Calculated properties

Formula  Case  Functional  Average AIM (Bader) charge of Ho [e]  Average AIM (Bader) charge of Zr [e]  Average AIM (Bader) charge of O [e]
Ho-doped, O-deficient tetragonal ZrO2 (P42/nmc) with Ho on 6.25% of cation sites and compensating vacancies on 1.56% of O sites  zero external stress, random alloy modelled by one Zr30Ho2O63 SQS  r2SCAN+rVV10  2.22  2.70  -1.35